Simulation summary

compound, system, functional, remark, mean Bader charge (added F bonded to 1 Ga) [e], mean F-Ga bond length (added F bonded to 1 Ga) [Å]
"GaN(10-10) terminated with one F per top Ga and one H per top N, after adsorption of 8.1 HF per nm²", in-plane supercell area: 0.99 nm2, r2SCAN+rVV10, "a rebuilt layer, which a real surface needn't reach", -0.74, 1.789